Calculated properties

Within r2SCAN+rVV10, a shorted capacitor of wurtzite AlN (0001) on Pt(111) and under Ti-ended TiN(111) (8 cation planes thick, fcc Pt and rock-salt TiN strained to fit the film, abrupt single-domain model, polarized away from the top interface, planes counted from the interface that the polarization points away from) (remark: not checked against measurements) is found to have an out-of-plane component of the cation–anion relative polar displacement for cation layer 1 of 0.59 Å, an out-of-plane component of the cation–anion relative polar displacement for cation layer 2 of 0.60 Å, an out-of-plane component of the cation–anion relative polar displacement for cation layer 3 of 0.60 Å, an out-of-plane component of the cation–anion relative polar displacement for cation layer 4 of 0.60 Å, an out-of-plane component of the cation–anion relative polar displacement for cation layer 5 of 0.61 Å and an out-of-plane component of the cation–anion relative polar displacement for cation layer 6 of 0.61 Å. Within rev-vdW-DF2, the reaction SiHI3* → SiHI2* + I* on Sc/Si-terminated ScSi(010) (axes c < a < b) (remark: this method missed its lab check; it probably has a faster way to split; no saddle, as the path falls straight to the products; a reactant or product has no intact minimum) is found to have an E<sub>a</sub>,app along the proposed path (gas-phase reactant as reference) of -4.20 eV. Ge replacing Zr next to Mg replacing Zr in monoclinic ZrO<sub>2</sub> (charge -1, spin 1/2, about C1 symmetry, nucleus: Zr with 7 O at 2.09 to 2.21 Å, 3.12 Å from the atom with the most spin) was studied in DD-PBE0 on HSE06 geometries (remark: this charge is never the stable one; the isotropic part lacks core polarization), where its anisotropic component (A∥ − A<sub>iso</sub>)/2 of the ⁹¹Zr hyperfine tensor equals 0.22 MHz. Within DD-PBE0 on r2SCAN geometries, Ge interstitial in a-Zr<sub>2</sub>Al<sub>2</sub>O<sub>7</sub> (E<sub>F</sub> = (E<sub>VBM</sub> + E<sub>CBM</sub>)/2) (remark: not checked against measurements; a learned potential made the glass) is found to have a most stable charge state of 4 e. Within DFT (r2SCAN), Ga replacing Hf next to Ta replacing Hf in ordered Hf<sub>0.5</sub>Zr<sub>0.5</sub>O<sub>2</sub> (space group #7) (atomically ordered alloy, global-minimum geometry for each charge state q) (remark: not checked against measurements) is found to have a transition level ε(0/−) measured from the VBM of 4.20 eV, a pressure derivative of the (0/-1) level position above the valence-band maximum of 16 meV/GPa and a d[E<sub>C</sub> − ε(0/-1)]/dP of -3 meV/GPa. O<sub>2</sub> on the (211) surface of rhodium precovered with 5.6 chlorine atoms per nm² (surface cell area 1.07 nm²) was studied in optB88-vdW//rev-vdW-DF2 (remark: the same calculation in rev-vdW-DF2 missed its lab check on clean surfaces; an adsorbed state may be short-lived), where its adsorption energy E<sub>ads</sub> (negative = bound) equals -1.08 eV. Si replacing Ga next to a native N interstitial in GaN (charge +1, spin 1/2, about Cs symmetry, nucleus: Ga with 4 N at 1.93 to 1.95 Å, 4.55 Å from the atom with the most spin, mean of 2 alike) was studied in hybrid DFT (HSE06) (remark: the isotropic part lacks core polarization), where its gallium-69 hyperfine parameter along the principal axis of weakest coupling equals 5.02 MHz, its ⁶⁹Ga A-tensor eigenvalue of intermediate magnitude equals 5.12 MHz and its largest-magnitude principal value of the ⁶⁹Ga hyperfine tensor equals 9.38 MHz. Within DFT (r2SCAN), a S interstitial in hexagonal WC (space group #187) (another low-energy configuration, substitutional S on the C sublattice with the ejected C left off-lattice, S with 6 W and 9 C neighbors and 0.05 Å from the closest C site of the perfect crystal) is found to have a lowest of the three local vibrational mode energies of S (host atoms fixed) of 58 meV, an intermediate ħω of the three localized S modes in a rigid host lattice of 58 meV and a highest of the three localised-mode energies of sulfur (frozen host) of 61 meV. Mo(CH<sub>2</sub>CHCHCH<sub>2</sub>)(CH<sub>2</sub>CHCCH<sub>2</sub>) on the (110) surface of molybdenum precovered with 8.0 oxygen atoms per nm² (surface cell area 1.12 nm²) was studied in r2SCAN+rVV10//rev-vdW-DF2 (remark: the same calculation in rev-vdW-DF2 missed its lab check on clean surfaces; the layer rearranges into a higher form than its reference, and a lower one may exist), where its E<sub>f</sub> [reference phases: Mo(s), CH<sub>4</sub>(g), H<sub>2</sub>(g)] equals 8.15 eV. Within DFT (r2SCAN), an O atom (bonded to 1 In and 3 Zn; 2.95 Å from the defect) at interstitial H (charge +1; as a hydroxyl; nearest metals Zn at 2.2 Å, Zn at 2.5 Å, In at 2.6 Å, In at 2.6 Å and In at 2.8 Å) in amorphous In-Zn oxide (In:Zn = 1:2) (remark: such values missed their lab check; a learned potential made the glass) is found to have a ¹⁷O C_Q of 2.29 MHz and a quadrupolar asymmetry of 0.56. A Ga atom (bonded to 4 O; 2.45 Å from the defect) at interstitial H (charge -1; as a hydroxyl; nearest metals Ga at 2.4 Å, Zn at 2.6 Å, Zn at 2.7 Å, Zn at 3.1 Å and Ga at 3.2 Å) in gallium zinc oxide (amorphous, 2 Ga per 1 Zn) was studied in DFT (r2SCAN) (remark: such values missed their lab check; a learned potential made the glass; metals trap two of the electrons; the sign means little, as η is near 1), where its ⁷¹Ga quadrupole coupling C_Q (eQV_zz/h) equals 16.7 MHz and its quadrupolar asymmetry equals 0.96. Within r2SCAN+rVV10, HfO<sub>2</sub>:Al,W (12.5 and 6.25 cat%, respectively) in the monoclinic P21/c phase (zero external stress, random alloy modelled by one Hf<sub>26</sub>Al<sub>4</sub>W<sub>2</sub>O<sub>64</sub> SQS) (remark: not checked against measurements) is found to have a mean electronic dielectric constant of 4.56. the gas-phase protolysis MoO2(acac)2 + N2H4 → MoO2(NH2NH)(acac) + Hacac (Hacac: acetylacetone (enol), acac: acetylacetonate) was studied in ωB97X-D3(BJ), where its activation entropy ΔS‡ at 298 K and 1 bar for the singlet pathway from isolated reactants equals -179.0 J/(mol K) and its ΔE<sub>ZPE</sub> (singlet TS minus separated reactants) equals 1.1 kJ mol⁻¹. Within DFT (r2SCAN), a Ga atom (neighbours O at 1.84, 1.90 and 1.91 Å; nearest metal In at 3.03 Å; 1.87 Å from the defect) with the most spin in its sphere at an O vacancy with one H 2.2 Å away (charge 0; as H on metal; the missing O was bonded to 2 In and 1 Ga; the metals nearest to the vacant site are In at 1.7 Å, Ga at 1.9 Å, In at 2.9 Å, Zn at 3.2 Å and In at 3.4 Å) in a-InGaZnO (In:Ga:Zn = 3:1:1) (remark: a learned potential made the glass; it may ionize in a larger cell; this form is never the stable one in HSE06) is found to have an atomic s spin population ρ<sub>s</sub> in the PAW sphere of 0.060 electrons, a spin-up minus spin-down p occupancy of the atom's PAW sphere of 0.064 electrons and a net spin of d character in the atom's projector augmented-wave sphere of 0.008 electrons. Within DD-r2SCAN, Hf on In's site next to interstitial F in InGaZnO4 (space group P2/m) (with its cations ordered, on the In site with 6 O neighbours at a mean 2.19 Å, net spin 1 μB at charge +1 and 0 μB at charge 0, in a metastable form at charge 0) (remark: from an extrapolated curve; such barriers missed their lab check, and real ones can be far lower) is found to have a classical h⁺ capture barrier (CCD curve crossing, q<sub>initial</sub> = 0) of 0.03 eV. C replacing O next to Si replacing Hf in monoclinic HfO<sub>2</sub> (space group #14) (at the O site with 4 Hf neighbors (average distance 2.20 Å), spin moment 1 μB in the +1 charge state and 0 μB in the 0 charge state) was studied in HISS + one-dimensional multiphonon theory with HSE06 coupling (remark: it has rearranged away from the named sites; one charge is never the lowest (negative U); other routes probably dominate; such values missed their lab check badly, and real capture can be far faster), where its direct nonradiative multiphonon electron capture cross section at T = 300 K, initial charge state +1 equals 3.6e-18 cm². The etch step (*O)SiF3 + HF(g) + NH3(g) → *OH + NH3(g) + SiF4(g) (HF breaking the last Si-O back bond, with NH3 as the proton's relay; once the site has reacted with 2 HF) on amorphous SiO<sub>2</sub> surface bearing 1.4 free OH groups per square nanometer (Si site, reactant r(Si-F) = 1.56, 1.57, 1.58 Å and r(Si-O) = 1.59 Å, rupture of the 1.59 Å bond, A<sub>cell</sub> = 1.45 nm²) was studied in HSE06-D3(BJ)//r2SCAN+rVV10 (remark: not checked against measurements; one patch of a glass that a learned potential made; one site of one small amorphous model; the product is barely a minimum; the surface is metastable, as it has a lower form), where its reaction energy from separated reactants to adsorbed products equals -1.04 eV and its ΔE for desorbing both volatile reaction products equals 1.14 eV. Within PBEsol on rescaled r2SCAN geometries, a free-standing 0.21 nm thick (11-20) film of trigonal Pd<sub>2</sub>Al<sub>3</sub> (space group #164) (thickness of 1 atomic plane) (remark: not checked against measurements) is found to have a formation energy per atom relative to the parent bulk crystal at 0 K of 1.355 eV atom⁻¹ and a surface excess energy based on nominal area at 0 K of 1.45 J m⁻². Within DFT (r2SCAN), an In atom (bonded to 6 O; 3.24 Å from the defect) at interstitial H (charge -1; as H on metal; nearest metals Ga at 1.5 Å, Ga at 2.6 Å, Ga at 2.6 Å, In at 2.9 Å and Zn at 3.2 Å) in a-InGaZnO (In:Ga:Zn = 1:4:1) (remark: not checked against measurements; a learned potential made the glass; usually not the lowest form at this charge; includes a lasting rearrangement of the glass; without the cell's charged background, about 0.2 eV higher per unit of positive charge; with the core hole its sign may differ) is found to have an initial-state In 1s core-level binding energy shift relative to the In average in the defect-free film of -0.23 eV and an In 1s binding energy shift without final-state effects, relative to the same atom in the absence of the defect of 0.03 eV. H<sub>3</sub>PO<sub>4</sub>-assisted hydrolysis of the Si–N bond in the silicon nitride cluster model Si(OH)<sub>3</sub>-NHSiF<sub>3</sub> in aqueous solution (3 extra explicit H2O, [etchant] = 1 M, associative pathway) was studied in ωB97M-V/SMD//B3LYP-D4 (remark: this method missed its lab check; ωB97M-V's Si-N barriers are far below those from measured etch rates), where its gas-phase electronic contribution to the activation free energy at 25 °C equals 100.4 kJ mol⁻¹, its continuum solvation contribution to ΔG‡ at 25 °C equals -93.4 kJ mol⁻¹, its ΔZPVE term in ΔG‡ (25 °C) equals 7.9 kJ mol⁻¹, its thermal contribution to the activation enthalpy (excluding zero-point energy) at 25 °C equals -3.5 kJ mol⁻¹ and its entropic barrier −TΔS‡ at 25 °C equals 64.7 kJ mol⁻¹. Within PBEsol on r2SCAN geometries, an extra cobalt atom in phosphosilicate glass with a 1:8 P-to-Si ratio (cell average, taking the minimum-energy configuration from each cell) (remark: not checked against measurements; the glass is a bond-switching model; charge or spin leaves the guest in some cells; an electronic state is unsure; inside a band) is found to have a transition level ε(3+/2+) measured from the VBM of -1.32 eV. One impact of a neutral 50 eV Ar atom on clean Si<sub>0.5</sub>Ge<sub>0.5</sub>(100)-p(2×2) surface with buckled dimers (at normal incidence, lateral offsets 0.80 Å from Ge at the top and 1.81 Å from Ge 1.5 Å down from the top, surface at 0 K, at F<sub>max</sub> on the projectile) was studied in r2SCAN molecular dynamics (remark: one trajectory, not a mean), where its total force on the impinging particle equals 81.2 eV/Å, its distance between the projectile and the nearest Ge atom equals 1.40 Å, its projectile depth below the topmost host atom (negative if above) equals -0.94 Å and its instantaneous projectile kinetic energy equals 22.53 eV. A free-standing 0.43 nm diameter [2-1-10] nanowire of hexagonal Al<sub>3</sub>Ir (space group #194) (4 atoms/cell, cell formula Al<sub>3</sub>Ir, 300 K, I ∥ wire axis) was studied in PBEsol on rescaled r2SCAN geometries (remark: not checked against measurements; run without spin, though it may be magnetic), where its conductance in the ballistic limit equals 1.86 G₀, its ballistic conductance per unit area equals 1.01 ×10¹⁵ S/m², its specific ballistic conductance (G/A) divided by its bulk value equals 3.75 and its σ/σ<sub>bulk</sub> (same constant τ) equals 4.46. Cl replacing C next to Mg replacing Si in 4H-SiC (charge-state-specific ground-state geometry) was studied in hybrid DFT (HSE06) (remark: not checked against measurements), where its lowest principal elastic dipole moment at charge +1 and E<sub>F</sub> = E<sub>v</sub> (positive sign: defect expands the lattice) equals 16.9 eV, its middle eigenvalue of the elastic dipole tensor, charge state +1, E<sub>F</sub> at the valence band maximum (positive for lattice expansion) equals 23.4 eV and its largest eigenvalue of the defect force-dipole tensor at charge +1, with the Fermi level at the valence band edge (positive when the defect expands the lattice) equals 26.8 eV. An O atom (neighbours Ga at 1.88 Å (which has 4 O), Zn at 1.92 Å (3 O), In at 2.06 Å (4 O); 2.83 Å from the defect) at an O vacancy (charge +2; the missing O was bonded to 2 In and 1 Zn; nearest metals In at 2.2 Å, In at 2.3 Å, Zn at 2.5 Å, Zn at 2.9 Å and Ga at 3.5 Å) in a-InGaZnO (In:Ga:Zn = 2:1:2) was studied in HSE06 ΔSCF on r2SCAN geometries (remark: not checked against measurements; a learned potential made the glass; without the cell's charged background, about 0.2 eV higher per unit of positive charge), where its ΔBE(O 1s) relative to the O mean in the defect-free film equals 0.94 eV. Within r2SCAN+rVV10, a top Zr atom (originally bonded to 6 F) carrying 4 NMe2 (the surface has 4 F fewer) on ZrF<sub>4</sub> (amorphous) (1.39 nm² surface cell) (remark: a state may be metastable; one site of one small amorphous model) is found to have a QTAIM charge of the Zr atom of 2.38 e, a total Bader charge of the ligands of -2.02 e, an outward displacement of the Zr atom of 1.85 Å, a minimum bond length of the Zr atom to the surface of 2.34 Å and a number of bonds still linking the Zr atom to the surface of 1. Within DFT (r2SCAN), a Ga atom (bonded to 4 O; 3.70 Å from the defect) at interstitial H (charge -1; as a hydroxyl; nearest metals Ga at 2.4 Å, In at 2.5 Å, In at 2.6 Å, Ga at 3.1 Å and In at 3.2 Å) in amorphous In-Ga oxide (In:Ga = 1:1) (remark: not checked against measurements; a learned potential made the glass; metals trap two of the electrons, and in HSE06 such forms are almost never as stable as charge +1; includes a lasting rearrangement of the glass; without the cell's charged background, about 0.2 eV higher per unit of positive charge; with the core hole its sign may differ) is found to have an initial-state Ga 1s core-level binding energy shift relative to the Ga average in the defect-free film of -0.16 eV and a Ga 1s binding energy shift without final-state effects, relative to the same atom in the absence of the defect of -0.09 eV. Within rev-vdW-DF2, SiH<sub>4</sub> adsorbed on the Si-precovered (13.7 nm⁻²), Co/Si-terminated (100) surface of CoSi (surface cell area 1.17 nm²) is found to have a Bader charge on the adsorbate (net) of -0.04 e, a change in surface work function after adsorption of 0.00 eV and a highest harmonic vibrational frequency of the adsorbate of 2167 cm⁻¹. A surface Co atom (bonded to 9 Co, and to N of the adsorbate; 0.2 Å above the adsorbate-free surface's top heavy atom) beside intact adsorbed NF3 on bare Co(0001) (coverage 1.19 per nm²) was studied in r2SCAN+rVV10 (remark: at best metastable, as a reacted form is lower), where its shortest Co–Co bond equals 2.49 Å, its longest Co-Co bond distance equals 2.53 Å and its cobalt–nitrogen bond distance to the adsorbate equals 2.00 Å. Within DFT (PBEsol), the band of the scissor of NH2 bonded to Si (mixed with the scissor of NH2 bonded to Hf; scissor of NH2 bonded to Hf and Si; 4 modes per cell) at the reacting site after the step N-HfCl(NH2)2* + NH3 → N-Hf(NH2)3* + HCl (earlier: HfCl4 binds at N-H and loses Cl as HCl, then NH3 replaces the grafted group's Cl with NH2, releasing HCl (twice)) on (0001)-oriented β-Si<sub>3</sub>N<sub>4</sub> with 6.0 NH<sub>2</sub> and 6.0 NH surface species per nm² (cell area 1.5 nm²) (remark: not checked against measurements; the product may have lower forms; rough, from few k-points) is found to have an in-plane IR intensity per cell (x + y) of 46 km/mol. Within PBEsol on HSE06 geometries, Hf replacing Y next to an Y vacancy defect in C-type Y<sub>2</sub>O<sub>3</sub> (charge -1, spin 1/2, on the Y site with 6 O at a mean 2.28 Å and the Y site with 6 O at a mean 2.28 Å, about C1 symmetry, nucleus: Y with 6 O at 2.21 to 2.37 Å, 2.28 Å from the atom with the most spin) (remark: this charge is never the stable one; the isotropic part lacks core polarization) is found to have an isotropic hyperfine constant a of yttrium-89 of 6.40 MHz and an anisotropic ⁸⁹Y hyperfine parameter b (A∥ = a + 2b) of -0.17 MHz. The band of the bend of SiH bonded to three Si (2 modes per cell) at the reacting site before the step Si-H* + Hf(NEtMe)4 → Si-NEtMe* + HfH(NEtMe)3 on (2×1)-reconstructed Si(100) surface with each dimer atom capped by a single H (cell area 1.2 nm²) was studied in DFT (PBEsol) (remark: not checked against measurements), where its per-cell infrared absorption intensity for light polarized normal to the surface equals 0.1 km/mol.